Computed values

According to rev-vdW-DF2//r2SCAN+rVV10, acetone adsorbed on α-quartz SiO2(0001) with 9.7 geminal silanols per nm² (coverage 0.70 per nm², intact) (remark: the same calculation in r2SCAN+rVV10 missed its lab check) has an Ead (negative values indicate attraction to the surface) of -0.54 eV. According to r2SCAN+rVV10, SiH4 on an amorphous Al2O3 film surface with [OH] = 7.2 nm⁻² (0.90 intact molecules per nm²) (remark: not checked against measurements; one small patch, and a learned potential made the glass; the surface is metastable, as it has a lower form; a bond of the surface opens) has an Ead (negative values indicate attraction to the surface) of -0.46 eV.